Task: estimate the BEEF-vdW result for CaO6SeZr [P312, #149] (in the CaZrTeO6 lattice).
Answer: G_H 38.53 GPa, Young's modulus (Voigt–Reuss–Hill average) 97.80 GPa, elastic tensor component C11 183.5 GPa, elastic tensor component C12 83.74 GPa and elastic tensor component C13 22.64 GPa

Q: What does rVV10 give for TiMo2S2Se4 [P3m1] (at 0.5 GPa)?
A: The G_H is 30.71 GPa, the Young's modulus (Voigt–Reuss–Hill average) is 76.44 GPa, the elastic tensor component C11 is 138.3 GPa, the elastic tensor component C12 is 19.47 GPa, the elastic tensor component C13 is 28.47 GPa and the elastic tensor component C33 is 55.16 GPa.

Q: What does SevenNet-0 (machine-learned potential) give for Al10AsB2P7Sb4 [Cm, #8]?
A: The G_H is 21.37 GPa, the Young's modulus (Voigt–Reuss–Hill average) is 57.85 GPa, the isotropic Poisson ratio (VRH) is 0.353, the polycrystalline P-wave velocity is 5.358 km s⁻¹, the transverse acoustic velocity v_T in polycrystalline form is 2.550 km s⁻¹ and the Debye temperature Θ_D from the average sound velocity is 302.4 K.

Q: What does MACE-MPA-0 (machine-learned potential) give for AlCuNi [Imma, #74]?
A: The G_H is 51.91 GPa, the Young's modulus (Voigt–Reuss–Hill average) is 138.5 GPa, the isotropic Poisson ratio (VRH) is 0.334, the polycrystalline P-wave velocity is 5.661 km s⁻¹, the transverse acoustic velocity v_T in polycrystalline form is 2.827 km s⁻¹ and the Debye temperature Θ_D from the average sound velocity is 404.6 K.

Q: What does MACE-MPA-0 (machine-learned potential) give for AgCsPRb [P21/m, #11]?
A: The G_H is 7.64 GPa, the Young's modulus (Voigt–Reuss–Hill average) is 20.32 GPa, the isotropic Poisson ratio (VRH) is 0.330, the polycrystalline P-wave velocity is 2.611 km s⁻¹, the transverse acoustic velocity v_T in polycrystalline form is 1.315 km s⁻¹ and the Debye temperature Θ_D from the average sound velocity is 136.1 K.

Q: What does Stillinger-Weber (force field) give for Cd4HgS6Zn [P3m1, #156] (in the Cd4HgZnSe6 lattice)?
A: The G_H is 33.25 GPa, the Young's modulus (Voigt–Reuss–Hill average) is 80.66 GPa, the elastic tensor component C11 is 95.60 GPa, the elastic tensor component C12 is 26.05 GPa, the elastic tensor component C13 is 20.72 GPa and the elastic tensor component C33 is 95.59 GPa.

Q: What does MACE-MPA-0 (machine-learned potential) give for Mn3Ir [Pm-3n] (remark: not the ground state)?
A: The G_H is 90.27 GPa, the Young's modulus (Voigt–Reuss–Hill average) is 232.8 GPa, the elastic tensor component C11 is 389.7 GPa, the elastic tensor component C12 is 81.70 GPa, the elastic tensor component C44 is 62.16 GPa and the isotropic Poisson ratio (VRH) is 0.289.

Q: What does PET-OMat-S (machine-learned potential) give for Al3Y2 [Cmcm, #63]?
A: The G_H is 37.92 GPa, the Young's modulus (Voigt–Reuss–Hill average) is 93.53 GPa, the isotropic Poisson ratio (VRH) is 0.233, the polycrystalline P-wave velocity is 5.341 km s⁻¹, the transverse acoustic velocity v_T in polycrystalline form is 3.150 km s⁻¹ and the Debye temperature Θ_D from the average sound velocity is 368.1 K.

Task: estimate the PET-OMat-S (machine-learned potential) result for AgZn5 [Cmmm, #65].
Answer: G_H 10.51 GPa, Young's modulus (Voigt–Reuss–Hill average) 30.08 GPa, isotropic Poisson ratio (VRH) 0.430, polycrystalline P-wave velocity 3.321 km s⁻¹, transverse acoustic velocity v_T in polycrystalline form 1.160 km s⁻¹ and Debye temperature Θ_D from the average sound velocity 157.8 K

Task: estimate the vdW-DF2 result for As2Te3 (arsenic tritelluride) [C2/m, #12] (remark: doubtful: a label or description may not fit the structure that was computed).
Answer: G_H 11.82 GPa and Young's modulus (Voigt–Reuss–Hill average) 30.52 GPa

Task: estimate the DFT (r2SCAN) result for Al3Co3Ti2 [R-3m, #166] (in the Ti2Al3Pt3 lattice).
Answer: G_H 56.73 GPa, Young's modulus (Voigt–Reuss–Hill average) 132.8 GPa, elastic tensor component C11 173.0 GPa, elastic tensor component C12 30.37 GPa, elastic tensor component C13 27.90 GPa and elastic tensor component C33 102.8 GPa

Task: estimate the PET-OMat-S (machine-learned potential) result for Cl5K3Mn [I4/mcm, #140].
Answer: G_H 6.33 GPa, Young's modulus (Voigt–Reuss–Hill average) 16.40 GPa, elastic tensor component C11 18.51 GPa, elastic tensor component C12 8.77 GPa, elastic tensor component C13 11.20 GPa and elastic tensor component C33 21.81 GPa

Task: estimate the PET-MAD-S 1.6 (machine-learned potential) result for Ag3HfNaS4 [Ima2, #46].
Answer: G_H 11.94 GPa, Young's modulus (Voigt–Reuss–Hill average) 30.93 GPa, largest normal-mode wavenumber at the simulation cell's Brillouin-zone center 370.6 cm-1, relative energy E_rel (reference: P-43m ordering) 66.12 meV atom⁻¹, isotropic Poisson ratio (VRH) 0.295 and polycrystalline P-wave velocity 2.870 km s⁻¹

Task: estimate the MACE-MPA-0 (machine-learned potential) result for InGa4Al2Sb7 [R3m].
Answer: G_H 23.76 GPa, Young's modulus (Voigt–Reuss–Hill average) 61.21 GPa, elastic tensor component C11 85.75 GPa, elastic tensor component C12 31.81 GPa, elastic tensor component C13 26.28 GPa and elastic tensor component C33 93.12 GPa

Q: What does MACE-MPA-0 (machine-learned potential) give for AuInPd2 [P4/mmm, #123]?
A: The G_H is 45.13 GPa, the Young's modulus (Voigt–Reuss–Hill average) is 121.6 GPa, the elastic tensor component C11 is 185.2 GPa, the elastic tensor component C12 is 99.85 GPa, the elastic tensor component C13 is 117.5 GPa and the elastic tensor component C33 is 158.4 GPa.

Q: What does PET-OMat-S (machine-learned potential) give for InN4Sc2Y [Cm, #8]?
A: The G_H is 102.2 GPa, the Young's modulus (Voigt–Reuss–Hill average) is 254.4 GPa, the isotropic Poisson ratio (VRH) is 0.245, the polycrystalline P-wave velocity is 7.286 km s⁻¹, the transverse acoustic velocity v_T in polycrystalline form is 4.232 km s⁻¹ and the Debye temperature Θ_D from the average sound velocity is 598.8 K.